DFT results

Task: estimate the HSE06 with spin–orbit coupling result for CB electrons in magnesium hafnate (space group R3c).
Answer: S (300 K, doping 1e+18 cm⁻³) -535 μV K⁻¹, S (300 K, doping 1e+19 cm⁻³) -350 μV K⁻¹, S (300 K, doping 1e+20 cm⁻³) -232 μV K⁻¹ and S (300 K, doping 1e+21 cm⁻³) -153 μV K⁻¹

Task: estimate the HSE06 with spin–orbit coupling result for holes in lithium hexafluorotitanate (space group P4$_{2}$/mnm).
Answer: S (300 K, doping 1e+18 cm⁻³) 657 μV K⁻¹, S (300 K, doping 1e+19 cm⁻³) 459 μV K⁻¹, S (300 K, doping 1e+20 cm⁻³) 264 μV K⁻¹ and S (300 K, doping 1e+21 cm⁻³) 98 μV K⁻¹